Task: estimate the PBEsol on r2SCAN+rVV10 geometries result for an unsupported 6-cation-layer ZrO₂ (1̄11) slab cleaved from the monoclinic P21/c phase (2 H₂O adsorbed per face, 2 La for Zr and 1 O vacancy per 44 Å² cell, dopants in the middle layers) (remark: not checked against measurements).
Answer: solution energy (taking up hexagonal La2O3 and giving off monoclinic ZrO2) 0.788 eV per La

Q: What does r2SCAN on r2SCAN+rVV10 geometries give for a free-standing (-111) film of 6 cation layers cut from monoclinic (P21/c) Hf0.5Zr0.5O2 (Hf and Zr in alternate planes, 2×1 cell, bare, doped with 2 La for Hf and 1 O vacancy per 88 Å² cell, dopants in the outermost cation layer) (remark: not checked against measurements)?
A: The solution energy (taking up hexagonal La2O3 and giving off monoclinic HfO2) is -0.668 eV per La and the change on doping in the vacuum-level step (face near the dopants minus far face) is -0.82 eV.